{"formula": "a-HfO2 with an OH site density of 6.7 sites/nm²", "case": "(cyclopentadienyl)tris(dimethylamido)hafnium adsorbed on a full inhibitor layer of octylphosphonic acid (bound by OctPO3H2 + OH* → PC8H17O3* + H* + H2O; 5.0 per nm²), 10 Pa gas pressure, 1.19 nm² cell", "xc": "transition-state theory on optB88-vdW//r2SCAN+rVV10", "remark": "not checked against measurements; one patch of a glass that a learned potential made; the reference layer relaxed to a lower form; with estimated vibrations", "log₁₀ of the equilibrium fractional surface coverage of the undissociated molecule at 250 °C, reactions excluded": -7.7}
{"formula": "clean (110) facet of W", "case": "MoOF4 adsorbed on a full inhibitor layer of butanethiol (bound by BuSH → C4H9S* + ½ H2; 6.1 per nm²), less one molecule per cell,, 10 Pa gas pressure, 1.48 nm² cell", "xc": "transition-state theory on r2SCAN+rVV10", "remark": "not checked against measurements; it binds more strongly between the inhibitors; the adsorbed precursor is ionized, so this holds only at about one per cell; the reference layer relaxed to a lower form; with estimated vibrations", "log₁₀ of the equilibrium fractional surface coverage of the undissociated molecule at 400 °C, reactions excluded": -0.1}
{"formula": "clean (111) facet of Cu", "case": "HfCl4 adsorbed on a full inhibitor layer of acetic acid (bound by AcOH → C2H3O2* + ½ H2; 6.7 per nm²), 10 Pa gas pressure, 1.48 nm² cell", "xc": "transition-state theory on optB88-vdW//r2SCAN+rVV10", "remark": "not checked against measurements; the inhibitors move aside, over an unknown barrier; with estimated vibrations", "log₁₀ of the equilibrium fractional surface coverage of the undissociated molecule at 250 °C, reactions excluded": -4.2}
{"formula": "GaN(0001), with OH on three in four of the top Ga atoms and H2O on the rest", "case": "tricarbonyl(trimethylenemethane)ruthenium adsorbed, 1.05 nm² cell, gas at 10 Pa", "xc": "transition-state theory on rev-vdW-DF2//r2SCAN+rVV10", "remark": "not checked against measurements; the polar slab has an unscreened field; the slab has a lower form", "log₁₀ of the equilibrium fractional surface coverage of the undissociated molecule at 250 °C, reactions excluded": -9.9}
{"formula": "pristine TiN(100)", "case": "Mo(CO)6 adsorbed on a full inhibitor layer of iodoethane (bound by EtI → C2H5* + I*; 1.7 per nm²), less one molecule per cell,, 10 Pa gas pressure, 1.78 nm² cell", "xc": "transition-state theory on optB88-vdW//r2SCAN+rVV10", "remark": "not checked against measurements; its electronic state is in doubt; with estimated vibrations", "log₁₀ of the equilibrium fractional surface coverage of the undissociated molecule at 250 °C, reactions excluded": -2.6}
{"formula": "methylated amorphous SiO2 with 2.8 Si-CH3/nm² and 1.4 OH/nm² (model of SiOCH)", "case": "dicarbonyl(cyclopentadienyl)cobalt adsorbed on a full inhibitor layer of acetic acid (bound by AcOH + OH* → C2H3O2* + H2O; 0.7 per nm²), 10 Pa gas pressure, 1.45 nm² cell", "xc": "transition-state theory on rev-vdW-DF2//r2SCAN+rVV10", "remark": "not checked against measurements; one patch of a glass that a learned potential made; the slab may have a lower form; with estimated vibrations", "log₁₀ of the equilibrium fractional surface coverage of the undissociated molecule at 250 °C, reactions excluded": -8.4}
{"formula": "wurtzite CoO(0001) with 5.7 bridging OH per nm² (a model of native cobalt oxide)", "case": "H2O adsorbed on a full inhibitor layer of 3-hexyne (bound by hexyne + H* → C6H11*; 2.8 per nm²), 10 Pa gas pressure, 1.40 nm² cell", "xc": "transition-state theory on r2SCAN+rVV10", "remark": "this method missed its lab check on layers' densities and losses; includes a rearrangement of the surface", "log₁₀ of the equilibrium fractional surface coverage of the undissociated molecule at 250 °C, reactions excluded": -4.4}
{"formula": "clean (0001) facet of Ru", "case": "bis(cyclopentadienyl)cobalt adsorbed on a full inhibitor layer of aniline (bound by aniline → C6H6N* + ½ H2; 1.9 per nm²), less one molecule per cell,, 10 Pa gas pressure, 1.57 nm² cell", "xc": "transition-state theory on optB88-vdW//r2SCAN+rVV10", "remark": "not checked against measurements; with estimated vibrations", "log₁₀ of the equilibrium fractional surface coverage of the undissociated molecule at 250 °C, reactions excluded": -1.2}